First-principles data

Formula	Space group	Case	Theory	Remark	Formation energy [eV]
Y6Si2AsTe3	P-1	neutral Te vacancy (site 2 of 2), 36-atom cell, from the pure elements	HSE06	doubtful: it includes the strain energy of another functional's geometry	4.19
Mg$_2$RuPt$_9$	P4/mmm, #123	neutral B interstitial defect (B$_\text{i}$), 24-atom host supercell, chemical potentials taken from the elemental phases	HSE06	doubtful: it includes the strain energy of another functional's geometry	-0.11
BaSn2O3	Pca21	neutral Sn vacancy (site 2 of 2), 24-atom cell, from the pure elements	WC	doubtful: it includes the strain energy of another functional's geometry	2.26
CaBi	P4/mmm, #123	neutral Bi vacancy (V$_\text{Bi}$), supercell size: 32 atoms, chemical potential limit: Bi-rich	HSE06	doubtful: it includes the strain energy of another functional's geometry	0.83